DFT results

1. cubic TaWMo2 intermetallic in Fm-3m: DFT (PBE) (remark: without LO-TO splitting) highest optical phonon frequency at Γ 228 cm^-1